Simulation summary

crystal & space group & functional & result & observed \\
\hline
BiYLa & P4/nmm & r²SCAN & magnetic moment per atom 0.05 Bohr magnetons per atom & - \\
ZrCa$_4$N$_4$ & P-1 & HSE06 & magnetic moment per atom 0.00 Bohr magnetons per atom & - \\
CuZn3InS5 & P1 & r²SCANh & calculated E$_g$ 2.06 eV & - \\
Mn2SiO4 & I-42d & r²SCAN & density ρ 3.92 g/cm^3; decomposition energy ΔE$_d$ (compound minus competing phases) 9 meV atom⁻¹; atomization energy per atom 5.63 eV per atom & Mn2SiO4 (tephroite (olivine), Pnma): density = 4.25 g/cm³ \\